crystal  symmetry  case  functional  computed energy band gap [eV]
CsNbOBrCl3  P1  -  AM05  2.26
MoTaS$_3$Te  P3m1  (0001)-plane biaxial strain: +2%  HSE06+D3(BJ)  0.00
eta-trimanganese dinitride  -  -2.4% uniaxial deformation along [001]  HSE06  0.00
InNiAu  F-43m  keeping the AuAgIn lattice  HSE06  0.00
Sc4HfTiIn6  I4/mmm  +2.25% biaxial strain in the (001) plane, other dimensions held  HSE06  0.00
GeInSbSe  P3m1  -  r²SCAN+D3(BJ)  0.49
InZn$_5$V$_2$  C222  -  PBEsol+DMFT  0.00
2H-copper aluminum dioxide  P6$_3$/mmc  (11-20)-plane biaxial strain: -3.6%  HSE06  3.63
PbSH$_2$  Cm  -  rVV10  1.49
Gd3GaC  Pm-3m  -  HSE03  0.00
Hg$_4$Cd$_2$Se$_3$S$_3$  P1  -  HSE06  0.68
HgAu$_2$SiSe$_4$  I-42m  -  LDA  0.00
Ir2Pt  Immm  on the lattice of Ir2Ni  HISS+SOC  0.00
Zn$_2$Mg$_3$S$_3$Se$_2$  R3m  keeping the Cd$_3$Zn$_2$S$_3$Se$_2$ lattice  HSE06  2.82
ScRhPtAu  Pmmm  -  HSEsol  0.00
AgSrAsO$_4$  Cmcm  keeping the CaAgAsO$_4$ lattice  r²SCANh  2.76